First-principles data

compound, symmetry, system, measured, functional, remark, result
PtS2Se2Ti, #164, "Sb_Pt, 1/4 substitution", -, r2SCAN+rVV10, doubtful: it includes the strain energy of another functional's geometry, substitution energy 0.9 eV
chalcopyrite-type GeP2Zn(110) surface, -, thickness t = 7.8 Å, "bulk GeP2Zn (chalcopyrite, I-42d): band gap = 2.2 eV (0 K, direct)", HSE03, -, computed band gap Eg 1.2 eV
GaMg2P4V, #82, -, -, HSEsol, -, computed maximum gap around the Fermi energy 0.679 eV; computed HOMO-LUMO gap 0.679 eV
zinc-blende CHf, -, -, -, PBEsol, -, computed HOMO-LUMO gap 0.184 eV
Ag3NaO12Sb2Ta2, #146, -, -, SevenNet-0 (machine-learned potential), -, cell volume per atom 12 Å3/atom
wurtzite-derived GeMgN2(010) surface, -, thickness t = 13.2 Å, -, PBEsol, -, surface energy σ 1.8 J m-2
Pb2S2SeSn(11-20) surface, #156, thickness t = 8.5 Å, -, LDA, -, IP 4.7 eV
CoGeNiSi(010) surface, #11, thickness t = 6.5 Å, -, PBE, -, surface energy σ 1.8 J m-2